Calculated properties

AlN (aluminum nitride), Si_N, charge +2, spin 3/2, about C3v symmetry, nucleus: Al with 4 N at 1.85 to 1.94 Å and 1 Al at 2.61 Å, 4.6 Å from the atom with the most spin, mean of 3 alike | HSE06 (remark: the isotropic part lacks core polarization) | principal ²⁷Al hyperfine value (smallest in size) 2.85 MHz | principal ²⁷Al hyperfine value (middle in size) 3.02 MHz | principal ²⁷Al hyperfine value (largest in size) 5.29 MHz
corundum (aluminum oxide), F_O–V_O complex, charge 0, spin 1/2, about C1 symmetry, nucleus: Al with 3 O at 1.87 to 2.05 Å, with the most spin | HSE06 (remark: the isotropic part lacks core polarization) | principal ²⁷Al hyperfine value (smallest in size) 59.6 MHz | principal ²⁷Al hyperfine value (middle in size) 64.6 MHz | principal ²⁷Al hyperfine value (largest in size) 162 MHz